{"formula": "Ge vacancy near the SiO2 interface with fully relaxed (001)-oriented Si0.25Ge0.75", "case": "6.1 Å into the Si0.25Ge0.75 from interface 2, at a site bonded to 3 Ge + 1 Si", "xc": "TASK", "remark": "one site in one model; one charge is only metastable; a nearby site is lower; a lower state of another sort isn't counted; the same calculation in HSE06 missed its lab check", "E(-2/-3) − EV, with EV of Si0.25Ge0.75 [eV]": 0.86}